When the (11-20) surface of Na2TiTeO6 (R-3) (5.4 Å film) is calculated with DFT-LDA, the conduction band minimum below the vacuum level is 3.85 eV.
When an orthorhombic YTaN2O(0 1 0) slab (Pmc21, no. 26) (film thickness 18.4 Å) is calculated with HISS+SOC, the conduction band minimum below the vacuum level is 2.35 eV.
We ran GGA-PBEsol on the (110) surface of LaGaSe2 (Pmc21) (10.2 Å film) and found that its conduction band minimum below the vacuum level is 3.62 eV.
We ran HSE on the (001) surface of Ca2MgO3 (Immm) (9.8 Å film) and found that its conduction band minimum below the vacuum level is 1.00 eV.
When an orthorhombic ordered AlP0.5As0.5(1 0 0) slab (Pca21, no. 29) (film thickness 10.2 Å) is calculated with r²SCAN, the conduction band minimum below the vacuum level is 4.10 eV.
We ran TM on a thin (110)-oriented layer of CsSnS3 (thickness ~7 Å, Te replacing the outermost S atoms) and found that its conduction band minimum below the vacuum level is 3.14 eV.
We ran MGGAC on a rhombohedral CaTiSb2(11-20) slab (R3m, no. 160) (film thickness 4.0 Å) and found that its conduction band minimum below the vacuum level is 3.88 eV.
We ran HSEsol+SOC on a monoclinic OsRuP4(1 1 0) slab (P2/m, no. 10) (film thickness 5.0 Å) and found that its conduction band minimum below the vacuum level is 4.50 eV.
We ran HISS+SOC on the (11-20) surface of RaCa2As2 (P-3m1) (12.2 Å film) and found that its conduction band minimum below the vacuum level is 2.43 eV.
When the (010) surface of CaBiO2Cl (P21/m) (4.1 Å film) is calculated with HSE, the conduction band minimum below the vacuum level is 2.59 eV.
When the (100) surface of SrCaGe (P4/nmm) (22.0 Å film) is calculated with HSE, the conduction band minimum below the vacuum level is 2.41 eV.
When a 2D slab of monoclinic NiS6F2 (C2/m, no. 12) (2-layer) is calculated with r²SCAN+rVV10 (remark: not the ground state; doubtful: the k-points may have missed a band edge, or a crossing of bands), the conduction band minimum below the vacuum level is 4.57 eV.
When a rhombohedral YInSe2(11-20) slab (R3m, no. 160) (film thickness 4.0 Å) is calculated with HSE, the conduction band minimum below the vacuum level is 2.93 eV.
We ran MS0 on the (010) surface of MgZn2Se2Te (Cm) (4.2 Å film) and found that its conduction band minimum below the vacuum level is 2.95 eV.
We ran r²SCAN on a trigonal MgSnCoF6(11-20) slab (P312, no. 149) (film thickness 8.0 Å) and found that its conduction band minimum below the vacuum level is 3.82 eV.
We ran r²SCAN on a tetragonal GaAl4As2Sb3(1 0 0) slab (I-4m2, no. 119) (film thickness 6.3 Å) and found that its conduction band minimum below the vacuum level is 4.87 eV.
We ran r²SCAN+D3(BJ) on an orthorhombic CuSbS(0 1 0) slab (Pnma, no. 62) (film thickness 5.9 Å) and found that its conduction band minimum below the vacuum level is 4.40 eV.
When a 2D slab of monoclinic InGa5Se2S4 (Cm, no. 8) (1L) is calculated with DFT-LDA (remark: doubtful), the conduction band minimum below the vacuum level is 4.41 eV.
We ran HSE06+D3 on a 2D slab of monoclinic BiSb3S3Te3 (Pm, no. 6) (2-layer) (remark: doubtful) and found that its conduction band minimum below the vacuum level is 4.32 eV.
When a 2D slab of monoclinic PtSSe (Pm, no. 6) (1L) is calculated with TM, the conduction band minimum below the vacuum level is 4.37 eV.
When an orthorhombic Al3BP3As(0 1 0) slab (Pmm2, no. 25) (film thickness 9.3 Å) is calculated with HSE, the conduction band minimum below the vacuum level is 4.68 eV.
We ran rev-vdW-DF2 on a 2D slab of monoclinic PdTeI2 (P21/m, no. 11) (1L) and found that its conduction band minimum below the vacuum level is 5.47 eV.
When a 2D slab of monoclinic Pd3NiSe8 (C2/m, no. 12) (1L) is calculated with rVV10, the conduction band minimum below the vacuum level is 5.04 eV.
When a 2D slab of monoclinic HfSSe (C2/m, no. 12) (2-layer) is calculated with mTASK, the conduction band minimum below the vacuum level is 4.58 eV.